The Y_Al-Y_Al associate in alpha-aluminum oxide (charge +1, spin 1/2, about C1 symmetry, nucleus: Al with 6 O at 1.85 to 1.97 Å, 1.88 Å from the atom with the most spin) was studied in HSE06 hybrid DFT, where its quadrupole coupling eQVzz/h of ²⁷Al equals 1.63 MHz, its field-gradient asymmetry η equals 0.84, its net spin on the atom (in its Voronoi cell) equals -0.006 electrons, its net s spin on the atom (in its PAW sphere) equals -0.002 electrons, its net p spin on the atom (in its PAW sphere) equals -0.003 electrons and its net d spin on the atom (in its PAW sphere) equals -0.001 electrons.
Cu diffusion along the coincidence interface of Rh(111) with β-Si3N4(0001) (matched at 25:3 surface cells, rotated by 30°, Si3N4 strained by 2% and 2%) was studied in r2SCAN meta-GGA (remark: this method missed its lab check; an idealized interface), where its segregation energy from its most stable site in bulk Rh (negative if bound) equals -0.51 eV.
An F atom (bonded to Xe) of intact adsorbed XeF2 on hydroxylated (001) surface of monoclinic HfO2 with 7.6 bridging OH groups per nm² (adsorbed at a surface density of 0.95 × 10¹⁴ per cm²) was studied in HSE06 ΔSCF on r2SCAN+rVV10 geometries (remark: its lab check passed, but had no case like this; at best metastable, as a reacted form is lower; less sure, as electrons probably drifted into a level that the hole pulls down), where its core-level F 1s binding energy (from the vacuum level of the adsorbate-free surface, calibrated to one measured line) equals 690.41 eV.
Within optB88-vdW//rev-vdW-DF2, the reaction consuming 5 MoI4(g) and 8 SiH3CH3(g) and releasing 5 SiI4(g), 8 H2(g) and 8 CH4(g) per Mo5Si3(s) formed (remark: this method missed its lab check, putting depositions too far uphill) is found to have an electronic reaction energy of -12.27 eV, a reaction free energy with each gas at 1 bar (200 °C) of -14.93 eV, a reaction free energy with each gas at 1 bar (300 °C) of -15.50 eV and a reaction free energy with each gas at 1 bar (400 °C) of -16.08 eV.
The B_Ga-O_As associate in gallium(III) arsenide (Cs-symmetric defect, net charge -1) was studied in RPBE at r2SCAN's lattice, where its bond length O-B (at the defect, 64-site cell, one k-point) equals 1.332 Å.
Within r2SCAN ΔSCF on r2SCAN+rVV10 geometries, a surface Zr atom (bonded to 6 O, and to Cl of the adsorbate; 1.6 Å below the adsorbate-free surface's top heavy atom) beside reacted SOCl2 (split into OS (on O and Zr), HCl (with H from the slab, on Zr) and Cl (on Zr)) on hydroxylated (-111) surface of monoclinic ZrO2 with 4.5 bridging OH groups per nm² (adsorbed at a surface density of 0.75 × 10¹⁴ per cm²) (remark: its lab check passed, but had no case like this; other products may be lower; less sure for a transition metal in a compound) is found to have a core-level Zr 3d5/2 binding-energy shift (relative to the substrate's own line) of -0.24 eV, an initial-state part of the Zr 3d5/2 shift (relative to the substrate's own line) of -0.35 eV and a final-state (screening) part of the Zr 3d5/2 shift (relative to the substrate's own line) of 0.11 eV.
F_O in amorphous In-Zn oxide (In:Zn = 5:1) (O site, original bond lengths 2.07 Å (Zn) and 2.16, 2.19, 2.33 Å (In), Fermi energy at the CBM, relative to ½F2 and ½O2) was studied in HISS (remark: a learned potential made the glass; not checked against measurements; one site in one model; includes a lasting rearrangement of the glass), where its formation energy (charge +1) equals -1.08 eV.
A free-standing 0.47 nm diameter [111] nanowire of Ni (Fm-3m) (10 atoms per repeat) was studied in DFT (PBEsol), where its mean change in bond length on relaxing from the ideal cut equals -2.8 % and its largest distance between nuclei across the wire equals 3.9 Å.
Within ωB97M-V/SMD//B3LYP-D4, the aqueous cleavage of the Sn-O bond of Sn(OH)3-OIn(OH)2(H2O) (a cluster model of an oxide of In, Ga, Zn or Sn, such as IGZO or ITO) by water (3 further explicit waters, in pure water, hydrolysis) (remark: this method missed its lab check; the metal has fewer neighbors than in many solids, so may react far more easily than its film; the metal may hold too few waters; ωB97M-V's barriers on metals are below measured ones; forms with a further bridge, which can be much lower, were left out) is found to have a gas-phase electronic part of the Gibbs energy barrier at 25 °C of 112.1 kJ/mol, a continuum solvation part of the Gibbs energy barrier at 25 °C of -57.8 kJ/mol, a zero-point part of the Gibbs energy barrier at 25 °C of -6.3 kJ/mol, a thermal enthalpy part of the Gibbs energy barrier at 25 °C of 3.3 kJ/mol and an entropic (-TΔS) part of the Gibbs energy barrier at 25 °C of -8.2 kJ/mol.
Within r2SCAN meta-GGA, an O atom (bonded to 1 In, 1 Ga and 1 Zn; 2.89 Å from the defect) at an O vacancy holding one H (charge -1; as H on metal; the missing O was bonded to 1 In, 2 Ga and 1 Zn; nearest metals Ga at 1.8 Å, Ga at 2.2 Å, In at 2.5 Å, Ga at 3.0 Å and Zn at 3.2 Å) in amorphous In-Ga-Zn oxide (In:Ga:Zn = 3:2:1) (remark: not checked against measurements; a learned potential made the glass; it may ionize in a larger cell; metals trap two of the electrons, and in HSE06 such forms are almost never as stable as charge +1; includes a lasting rearrangement of the glass; without the cell's charged background, about 0.2 eV higher per unit of positive charge; with the core hole its sign may differ) is found to have an initial-state O 1s binding-energy shift (relative to its element's mean in the defect-free film) of -0.60 eV and an initial-state O 1s binding-energy shift (relative to the same atom without the defect) of -0.23 eV.
Within PBEsol on rescaled r2SCAN geometries, the V_Ta–B complex in Ta4N5 (I4/m) (remark: not checked against measurements) is found to have a log10 of the vacancies per host atom needed to trap half of the B (100 °C) of -34.0, a log10 of the vacancies per host atom needed to trap half of the B (400 °C) of -19.0 and a log10 of the vacancies per host atom needed to trap half of the B (800 °C) of -12.1.
The reaction O-H* + WCl6 → O-WCl5* + HCl (first ligand exchange) on low-cristobalite SiO2(101) carrying 4.9 single (Q³) SiOH groups per 100 Å² (calculated in a cell of 1.63 square nanometers) was studied in r2SCAN+rVV10 (remark: this method missed its lab check on barriers; a lower path may exist), where its activation barrier (from the adsorbed state) equals 0.84 eV, its transition-state energy (relative to the separated reactants) equals 0.31 eV, its reverse barrier (from the adsorbed products) equals 1.19 eV and its overall barrier (largest rise from any state to a later one, desorption included) equals 0.84 eV.
the gas-phase dissociative electron attachment e⁻ + Ti(CH2Ph)Cl3 → TiCl3⁻ + CH2Ph was studied in B2GP-PLYP-D3(BJ)//ωB97X-D3(BJ) (remark: not checked against measurements; spin-contaminated), where its thermochemical threshold energy at 0 K equals 0.21 eV.
Within harmonic transition-state theory on rev-vdW-DF2, the reaction Ru(cyclo[CCHCHCHCH])(C2H5)(CO)2* → Ru(C2H5)(CO)2* + cyclo[CCHCHCHCH]* on Ru(10-15) (remark: this method missed its lab check on barriers; an adsorbate's ring lies on the surface, and has nearly left its metal) is found to have a log10 of the forward rate constant in s⁻¹ (200 °C) of 4.8, a log10 of the forward rate constant in s⁻¹ (300 °C) of 6.4 and a log10 of the forward rate constant in s⁻¹ (400 °C) of 7.5.
Hf on Al's site next to Mg on Al's site in wurtzite AlN (P63mc) (charge +1, spin 1/2, about Cs symmetry, nucleus: Mg with 4 N at 1.99 to 2.18 Å, part of the defect, 2.18 Å from the atom with the most spin) was studied in r2SCAN on HSE06 geometries, where its quadrupole coupling eQVzz/h of ²⁵Mg equals 17.0 MHz and its net spin on the atom (in its Voronoi cell) equals 0.024 electrons.
Within HSE06 on r2SCAN geometries, a Ga atom (bonded to 4 O; 3.59 Å from the defect) at an O vacancy holding two H (charge 0; as two H on metals; the missing O was bonded to 2 In and 1 Ga; nearest metals Ga at 1.9 Å, Ga at 2.7 Å, In at 2.9 Å, Ga at 3.2 Å and In at 3.3 Å) in amorphous indium-gallium oxide (1:2 In:Ga) (remark: such values missed their lab check; a learned potential made the glass; the sign means little, as η is near 1) is found to have a quadrupole coupling C_Q of ⁷¹Ga of -24.6 MHz.